DFT results

MACE-MPA-0 (machine-learned potential) gives In$_{3}$Bi$_{3}$Te$_{2}$Se$_{4}$ [P1, #1] a bulk modulus of 27 GPa.

HSE06 gives the (010) surface of YHOS [P2$_{1}$/m, #11] (t$_{film}$ = 7.7 Å) a calculated band gap of 3.98 eV.

r2SCAN gives Hf$_{2}$CuGe [P2$_{1}$/m, #11] an energy of formation of -0.51 eV/atom.

r2SCAN gives Ta incorporated on the Hf sublattice (TaHf) in HfRu$_{3}$C [Pm-3m, #221] (on 1 of 8 sublattice sites) a density of states within about 0.4 eV of the Fermi level of 0.300 states/eV per atom.

PBEsol predicts that a neutral Sb-on-Sn antisite in Sr2SnSb2 [P4/mbm] (30-atom cell) has a density of states within about 0.4 eV of the Fermi level of 0.517 states/eV per atom.

WC gives Cd incorporated on the Pd sublattice (CdPd) (12-fold site) in SrPd$_{3}$P [C2/m, #12] (on 1 of 18 sublattice sites) a density of states within about 0.4 eV of the Fermi level of 0.396 states/eV per atom.

r2SCAN predicts that Ir4RhCu2 [Immm] has a calculated band gap of 0.00 eV.

LDA+U predicts that Al incorporated on the Zn sublattice (AlZn) in In$_{2}$MnZnF$_{6}$ [Fm-3m, #225] (on 1 of 4 sublattice sites) (remark: doubtful: the moment doesn't fit the electron count, so bands are partly filled on this k-mesh) has a calculated widest gap near the Fermi level of 2.655 eV and a calculated gap between filled and empty levels of 0.000 eV.

HSE06 predicts that the (100) surface of Hf$_{2}$CuIn [I4/mmm, #139] (t$_{film}$ = 6.6 Å) has a work function of 4.14 eV.

CHGNet 0.3.0 (machine-learned potential) predicts that the (100) surface of ZrIn$_{3}$ [I4/mmm, #139] (t$_{film}$ = 8.4 Å) has a surface energy of 0.46 J/m2.

HSE06 gives a neutral vacancy on the Ge sublattice (VGe) (site 2 of 3) in Ge$_{3}$Sb$_{2}$Se$_{3}$Te$_{3}$ [P1, #1] (33-atom supercell, elemental reference states) (remark: doubtful: it includes the strain energy of another functional's geometry) a defect formation energy of 1.08 eV.

SevenNet-0+D3(BJ) (machine-learned potential) gives Sb incorporated on the Te sublattice (SbTe) in KYTe$_{2}$ [R-3m, #166] (on 1 of 14 sublattice sites) a substitution energy of 1.53 eV.